Computed values

| Formula | Space group | Case | Theory | Remark | Equilibrium activation energy of diffusion by Ti vacancies, from its most stable site (Ti-rich) [eV] | Equilibrium activation energy of diffusion by Ti vacancies, from its most stable site (Si-rich) [eV] |
|---|---|---|---|---|---|---|
| TiSi2 | Cmcm | dissolved Hf, rich limits set by the pure elements or spontaneous vacancies, ignoring other compounds | r2SCAN | this method missed its lab check | 8.30 | 6.88 |